Computed values

PBEsol+DMFT predicts that triclinic Cu$_3$Nb$_2$O$_8$ (space group #2) (remark: not the ground state) has a largest lasting moment of a d shell in the paramagnet of 0.928 μB and a largest instantaneous moment of a d shell of 0.979 μB.
PBEsol+DMFT gives Mn2Ru2Rh2SiGe (space group P-4m2) a largest lasting moment of a d shell in the paramagnet of 3.699 μB and a largest instantaneous moment of a d shell of 3.838 μB.
PBEsol+DMFT predicts that a neutral Pd vacancy in FeCo2PdNi4 (space group P-4m2) (32-atom cell) has a largest lasting moment of a d shell in the paramagnet of 2.468 μB and a largest instantaneous moment of a d shell of 2.722 μB.
PBEsol+DMFT gives a neutral manganese monovacancy (V$_{Mn}$) (site 2 of 3) in trigonal Mn$_3$Se$_4$Te$_2$ (space group #156) (supercell size: 36 atoms) a largest lasting moment of a d shell in the paramagnet of 3.247 μB and a largest instantaneous moment of a d shell of 3.466 μB.
PBEsol+DMFT predicts that a (100)-oriented orthorhombic RuWO$_5$ surface (space group #51) (5.8-Å-thick slab) has a largest lasting moment of a d shell in the paramagnet of 0.474 μB, a largest instantaneous moment of a d shell of 1.657 μB and a mass enhancement of the quasiparticles of 1.259.
PBEsol+DMFT gives cubic MgRhPdZn (space group #216) a largest lasting moment of a d shell in the paramagnet of 0.035 μB and a largest instantaneous moment of a d shell of 0.909 μB.
PBEsol+DMFT gives a neutral aluminum monovacancy (V$_{Al}$) in tetragonal FeAlSi (space group #107) (supercell size: 27 atoms) a largest lasting moment of a d shell in the paramagnet of 0.688 μB and a largest instantaneous moment of a d shell of 1.722 μB.
PBEsol+DMFT gives a (001)-oriented orthorhombic Mn$_6$FeCo$_5$ surface (space group #71) (5.9-Å-thick slab) a largest lasting moment of a d shell in the paramagnet of 3.525 μB and a largest instantaneous moment of a d shell of 3.687 μB.
PBEsol+DMFT gives a (010)-oriented orthorhombic FeZn$_2$ surface (space group #63) (13.9-Å-thick slab) a largest lasting moment of a d shell in the paramagnet of 1.581 μB, a largest instantaneous moment of a d shell of 2.173 μB and a mass enhancement of the quasiparticles of 3.432.
PBEsol+DMFT predicts that a neutral tellurium monovacancy (V$_{Te}$) (site 1 of 2) in rhombohedral CsCrTe$_2$ (space group #160) (supercell size: 28 atoms) has a largest lasting moment of a d shell in the paramagnet of 3.993 μB and a largest instantaneous moment of a d shell of 4.114 μB.
PBEsol+DMFT predicts that a barium substitutional on potassium (Ba$_{K}$) (18-fold site) in orthorhombic K$_2$PdO$_2$ (space group #36) (sublattice concentration 1/12) has a largest lasting moment of a d shell in the paramagnet of 0.394 μB and a largest instantaneous moment of a d shell of 0.907 μB.
PBEsol+DMFT predicts that a tantalum substitutional on niobium (Ta$_{Nb}$) in cubic perovskite BaNbO$_3$ (space group #221) (sublattice concentration 1/8) has a largest lasting moment of a d shell in the paramagnet of 0.240 μB and a largest instantaneous moment of a d shell of 1.511 μB.
PBEsol+DMFT predicts that a (110)-oriented cubic TiVFeCo surface (space group #216) (6.1-Å-thick slab) has a largest lasting moment of a d shell in the paramagnet of 0.619 μB, a largest instantaneous moment of a d shell of 2.125 μB and a mass enhancement of the quasiparticles of 1.636.
PBEsol+DMFT predicts that orthorhombic Fe$_5$Ir$_7$ (space group #65) (remark: not the ground state) has a largest lasting moment of a d shell in the paramagnet of 1.743 μB, a largest instantaneous moment of a d shell of 2.388 μB and a mass enhancement of the quasiparticles of 2.780.
PBEsol+DMFT gives orthorhombic MgNi$_2$O$_4$ (space group #63) a largest lasting moment of a d shell in the paramagnet of 0.840 μB and a largest instantaneous moment of a d shell of 1.413 μB.
PBEsol+DMFT predicts that HfIrCoIn (space group Imm2) has a largest lasting moment of a d shell in the paramagnet of 0.826 μB, a largest instantaneous moment of a d shell of 1.559 μB and a mass enhancement of the quasiparticles of 2.564.
PBEsol+DMFT gives VMnCoSi (space group F-43m) a largest lasting moment of a d shell in the paramagnet of 0.474 μB, a largest instantaneous moment of a d shell of 1.813 μB and a mass enhancement of the quasiparticles of 1.607.
PBEsol+DMFT gives orthorhombic Co$_2$Pt$_2$NiAl$_5$ (space group #38) a largest lasting moment of a d shell in the paramagnet of 0.366 μB, a largest instantaneous moment of a d shell of 1.364 μB and a mass enhancement of the quasiparticles of 1.437.
PBEsol+DMFT gives orthorhombic Sc$_3$FeC$_4$ (space group #71) a largest lasting moment of a d shell in the paramagnet of 0.476 μB, a largest instantaneous moment of a d shell of 1.793 μB and a mass enhancement of the quasiparticles of 1.408.
PBEsol+DMFT gives monoclinic Zr$_2$VN$_2$ (space group #12) a largest lasting moment of a d shell in the paramagnet of 0.231 μB, a largest instantaneous moment of a d shell of 1.788 μB and a mass enhancement of the quasiparticles of 1.205.
PBEsol+DMFT gives an aluminum substitutional on zinc (Al$_{Zn}$) in Ti$_2$ZnN MAX phase (sublattice concentration 1/8) a largest lasting moment of a d shell in the paramagnet of 0.104 μB and a largest instantaneous moment of a d shell of 1.574 μB.
PBEsol+DMFT predicts that a neutral silicon monovacancy (V$_{Si}$) in tetragonal MnCo$_2$Si (space group #123) (supercell size: 32 atoms) has a largest lasting moment of a d shell in the paramagnet of 3.336 μB and a largest instantaneous moment of a d shell of 3.532 μB.
PBEsol+DMFT gives a neutral sulfur monovacancy (v$_{S}$) (site 2 of 5) in trigonal Mo$_3$VS$_5$Se$_3$ (space group #156) (supercell size: 36 atoms) a largest lasting moment of a d shell in the paramagnet of 0.532 μB and a largest instantaneous moment of a d shell of 1.843 μB.
PBEsol+DMFT gives LaY2Ni9 (space group R-3m) a largest lasting moment of a d shell in the paramagnet of 0.155 μB, a largest instantaneous moment of a d shell of 1.021 μB and a mass enhancement of the quasiparticles of 1.591.
PBEsol+DMFT predicts that monoclinic CaMnF$_6$ (space group #12) has a largest lasting moment of a d shell in the paramagnet of 2.945 μB and a largest instantaneous moment of a d shell of 3.093 μB.
PBEsol+DMFT gives a nitrogen substitutional on boron (N$_{B}$) in hexagonal manganese diboride (MnB$_2$) (space group #191) (sublattice concentration 1/16) a largest lasting moment of a d shell in the paramagnet of 1.865 μB and a largest instantaneous moment of a d shell of 2.516 μB.
PBEsol+DMFT gives orthorhombic DyNiIn$_2$ (space group #63) a largest lasting moment of a d shell in the paramagnet of 0.032 μB, a largest instantaneous moment of a d shell of 0.983 μB and a mass enhancement of the quasiparticles of 1.068.
PBEsol+DMFT gives a (001)-oriented monoclinic RhNi$_5$Cu$_6$ surface (space group #10) (12.3-Å-thick slab) a largest lasting moment of a d shell in the paramagnet of 0.577 μB, a largest instantaneous moment of a d shell of 1.141 μB and a mass enhancement of the quasiparticles of 2.175.
PBEsol+DMFT predicts that a (110)-oriented tetragonal RhPt$_2$Ni$_2$Al$_5$ surface (space group #123) (4.2-Å-thick slab) has a largest lasting moment of a d shell in the paramagnet of 0.102 μB, a largest instantaneous moment of a d shell of 1.121 μB and a mass enhancement of the quasiparticles of 1.173.
PBEsol+DMFT gives MnFe2ZnN (space group P4/mmm) a largest lasting moment of a d shell in the paramagnet of 2.988 μB and a largest instantaneous moment of a d shell of 3.276 μB.
PBEsol+DMFT gives Ga substituting for As (5-fold site) in LaRhCoAs2 (space group P4/nmm) (25% Ga) a largest lasting moment of a d shell in the paramagnet of 0.167 μB and a largest instantaneous moment of a d shell of 1.394 μB.
PBEsol+DMFT gives a (101)-oriented tetragonal W$_3$MoCr$_2$ surface (space group #123) (11.6-Å-thick slab) a largest lasting moment of a d shell in the paramagnet of 0.985 μB, a largest instantaneous moment of a d shell of 2.241 μB and a mass enhancement of the quasiparticles of 1.322.